C on Si's site near the interface of nitrided SiO2 on the polar faces of 4H-SiC (0.7 Å into the 4H-SiC from interface 1, the Si face, (0001), of 4H-SiC against nitrided SiO2, at a site bonded to 3 C + 1 N) was studied in HISS (remark: one site in one model; a metastable level in HSE06; the same calculation in HSE06 missed its lab check), where its Fermi level above the 4H-SiC VBM at which charge states 0 and -1 have equal formation energy equals 3.52 eV and its Fermi level above the 4H-SiC VBM at which charge states -1 and -2 have equal formation energy equals 3.63 eV.